Simulation summary

compound  case  method  remark  bare-surface work function Φ_0 [eV]
pristine (111) facet of Al  ordered monolayer of the thiol C12H10S (R-SH → RS* + ½ H2, R = biphenyl-4-yl), 4.15 molecules/nm², 2 per cell  r2SCAN+rVV10 on rev-vdW-DF2 geometries  not checked against measurements  4.15
pristine (111) facet of Ir  ordered monolayer of the alcohol C8H18O (R-OH → RO* + ½ H2, R = octyl), 4.49 molecules/nm², 2 per cell  rev-vdW-DF2  not checked against measurements  5.79